First-principles data

La5Si2P2 (No. 64)
functional: r2SCAN+rVV10
N_5d(EF) of La in states/(eV·La atom): 1.22
N_4f(EF) of La in states/(eV·La atom): 0.093
N_3p(EF) of Si in states/(eV·Si atom): 0.21
N_3p(EF) of P in states/(eV·P atom): 0.083